First-principles data

At the a calculation of the electrons' pair interaction (RPA screening on LDA's bands) level, C40 VSi₂ shows a screened Coulomb repulsion μ of 0.47.